DFT results

| crystal | space group | theory | density [g/cc] | avg. NN distance r_NN [Å] | unit cell dimension a [Å] | lattice constant c [Å] | mean Lu-site bond distance (CN = 3) [Å] |
|---|---|---|---|---|---|---|---|
| MgLu2SiO6 | R-3 | r2SCAN meta-GGA | 8.206 | 1.891 | 5.284 | 12.51 | 2.196 |